Simulation summary

formula & space group & theory & remark & mean electron mass [electron masses] \\
\hline
Ca2AgAlS4 & I-42m & DFT-PBEsol & - & 0.28 \\
ordered Cs$_2$AuP$_{0.5}$Sb$_{0.5}$ & Amm2 & optB88-vdW & - & 0.46 \\
ordered Mg$_{0.375}$Cd$_{0.375}$Zn$_{0.25}$O & P4mm & DFT-HSE06 & - & 0.30 \\
ordered In$_{0.5}$Ga$_{0.125}$Al$_{0.375}$As & P$\bar{4}$m2 & DFT-r2SCAN & - & 0.07 \\
ordered In$_{0.5}$Ga$_{1.5}$Ge$_2$O$_7$ & R$\bar{3}$m & r²SCAN+D3(BJ) & - & 0.23 \\
CaZnO$_2$ (calcium zinc oxide) & P$\bar{4}$m2 & WC & - & 0.26 \\
ordered LiBa$_{0.5}$Ca$_{0.5}$Sb$_{0.25}$As$_{0.75}$ & Cm & SCAN+rVV10 & doubtful & 0.45 \\
scandium tantalate (ScTaO$_4$) & Pnc2 & DFT-r2SCAN & - & 1.52 \\
K$_2$GaCl$_5$ (potassium gallium chloride) & I4mm & BLYP & - & 0.68 \\
RbLi2VO4 & I-42m & LMBJ & - & 5.90 \\
ordered HfSe$_{1.75}$S$_{0.25}$ & Cm & BEEF-vdW & - & 0.57 \\
RbNaAuAs & Ama2 & DFT-r2SCAN & - & 0.41 \\